clean Ge0.875Sn0.125(001)-(2×1) at the in-plane lattice constant of Ge (−1.9% strain), reaction BH3(g) → BH2* + H* (dissociative adsorption) at the two atoms of one dimer (bare Ge and bare Ge), 2.56 nm² cell / r2SCAN+rVV10 (remark: one random arrangement of the alloy; other bonds change too) / d_B-Ge (new bond, final state) 1.99 Å / d_H-Ge (new bond, final state) 1.55 Å
clean Ge(100)-p(2×2) with buckled dimers, reaction BCl3 → BCl2* + Cl*, 1.28 nm² cell / r2SCAN+rVV10 / r(B–Ge) for the bond formed, product structure 2.05 Å / r(Cl–Ge) for the bond formed, product structure 2.21 Å